According to WC, NaLiS2 [P3m1] (+1.5% biaxial strain in the (0001) plane, other dimensions held) has an electron effective mass m* of 0.54 m_e. At the RPBE level, cubic TiZr3O8 [No. 221] (remark: doubtful: it includes the strain energy of another functional's geometry) shows an E_f of -3.02 eV/atom. According to rigid-ion Morse (force field), orthorhombic GeSiO4 [No. 44] has a volume of 19.6 Å³ per atom. According to PBEsol, CoNiB [Ima2] has an E_f of -0.30 eV/atom. According to GFN1-xTB (tight binding), 39R-carborundum (+2.25% uniaxial strain along [0001]) has an electron effective mass m* of 0.64 m_e. In experiments on unstrained SiC (α, wurtzite, P63mc), the electron mass is 0.6 m_e. At the PBE level, monoclinic NiCo6Fe7 [No. 10] shows a distance from cobalt to the closest atom in its first coordination shell of 2.456 Å and a distance from Co to its farthest first-shell neighbor of 2.473 Å. According to PBE, tetragonal VTiO4 [No. 119] has a DOS near EF (about ±0.2 eV) of 0.534 states/eV per atom, a spin polarization around the Fermi energy of 98.01 % and a highest spin magnetic moment among all atomic sites of 1.115 μ_B. At the LAK level, cubic cadmium zirconate [No. 221] shows a volume of 14.1 Å³ per atom.